{"compound": "trigonal Ni1 Pd1 Sn2", "space_group": "P3̄m1, #164", "method": "r2SCAN meta-GGA", "elastic shear modulus [GPa]": 44, "Young modulus [GPa]": 117}
{"compound": "wurtz-kesterite copper zinc silicon sulfide", "method": "r2SCAN meta-GGA", "elastic shear modulus [GPa]": 39, "Young modulus [GPa]": 101}